Calculated properties

At the PET-OMat-S (machine-learned potential) level, intermetallic MoRu (space group P3̄m1, No. 164) shows an E_form of 0.13 eV per atom. At the DFT (PBEsol) level, intermetallic NiCoSn₂ (space group P6/mmm, No. 191) shows an E_form of -0.23 eV per atom. According to PBE+U, RbK₂NiF₆ (rubidium potassium nickel fluoride) (space group I4/m, No. 87) has an E_form of -2.63 eV per atom. According to RPBE, lanthanum yttrium oxide (space group P3m1, No. 156) (remark: doubtful: it includes the strain energy of another functional's geometry) has an E_form of -3.26 eV per atom.